First-principles data

aqueous equilibrium [Cu(H2O)6]²⁺ + P2O7⁴⁻ ⇌ [Cu(P2O7)(H2O)3]²⁻ + 3 H2O, ligand, in any protonation state: pyrophosphate by r²SCAN-D4/SMD//B3LYP-D4 with 12 explicit outer waters (remark: the same calculation in ωB97M-V/SMD missed its lab check; the method's mean absolute error on like measurements is 1.9 log units) → log K for binding at 25 °C 16.2
formation of [Bi(H2PO4)(OH)(H2O)4]⁺ from [Bi(H2O)8]³⁺ and HPO4²⁻ in aqueous solution with release of 3 H2O, ligand, in any protonation state: phosphate by ωB97M-V/C-PCM//B3LYP-D4 with no outer waters (remark: the same calculation in ωB97M-V/SMD missed its lab check) → log K for binding at 25 °C 35.4
conversion of [Zn(H2O)6]²⁺ to [Zn(C2H7NO)(H2O)4]²⁺ in water with uptake of one C2H7NO and loss of 2 H2O, ligand, in any protonation state: ethanolamine by LC-ωPBE-D3(BJ)/SMD//B3LYP-D4 with no outer waters (remark: the same calculation in ωB97M-V/SMD missed its lab check; the method's mean absolute error on like measurements is 8.8 log units) → log K for binding at 25 °C 8.2
conversion of [Cd(H2O)7]²⁺ to [Cd(C3H4N2)(H2O)5]²⁺ in water with uptake of one C3H4N2 and loss of 2 H2O, ligand, in any protonation state: imidazole by PBE0-D3(BJ)/SMD//B3LYP-D4 with no outer waters (remark: the same calculation in ωB97M-V/SMD missed its lab check; the method's mean absolute error on like measurements is 8.8 log units) → log K for binding at 25 °C 6.2
[Co(H2O)6]³⁺ + NH3 ⇌ [Co(NH3)(H2O)5]³⁺ + H2O in water by ωB97M-V/SMD//B3LYP-D4 with no outer waters (remark: this method missed its lab check; the method's mean absolute error on like measurements is 8.1 log units) → log K for binding at 25 °C 12.0, standard free energy of reaction (ΔG°_r, 25 °C) -68.2 kJ mol⁻¹
the aqueous equilibrium [Ni(H2O)6]²⁺ + CH4N2O ⇌ [Ni(CH4N2O)(H2O)5]²⁺ + H2O, ligand, in any protonation state: urea by ωB97M-V/SMD//B3LYP-D4 with no outer waters (remark: this method missed its lab check; the method's mean absolute error on like measurements is 8.1 log units) → log K for binding at 25 °C 1.5, standard free energy of reaction (ΔG°_r, 25 °C) -8.3 kJ mol⁻¹
ligand substitution [Y(H2O)8]³⁺ + HO2⁻ → [Y(HO2)(H2O)6]²⁺ + 2 H2O in water, ligand, in any protonation state: peroxide by ωB97M-V/C-PCM//B3LYP-D4 with no outer waters (remark: the same calculation in ωB97M-V/SMD missed its lab check) → log K for binding at 25 °C 21.9
formation of [Cd(C2H2N3)(H2O)5]⁺ from [Cd(H2O)7]²⁺ and C2H2N3⁻ with release of 2 H2O in aqueous solution, ligand, in any protonation state: 1,2,4-triazole by r²SCAN-D4/SMD//B3LYP-D4 with 12 explicit outer waters (remark: the same calculation in ωB97M-V/SMD missed its lab check; the method's mean absolute error on like measurements is 1.9 log units) → log K for binding at 25 °C 6.3